Calculated properties

Compound, Symmetry, Method, Arithmetic mean of the Voigt and Reuss shear moduli [GPa], VRH Young's modulus [GPa], Poisson's ratio νH in the Hill approximation, vL (polycrystal) [km s⁻¹], "Speed of sound (shear waves, polycrystal) [km s⁻¹]", Debye temperature from elastic wave velocities [K]
orthorhombic NiPtMo2, No. 47, PET-OMat-S (machine-learned potential), 101.6, 266.8, 0.313, 5.384, 2.808, 384.8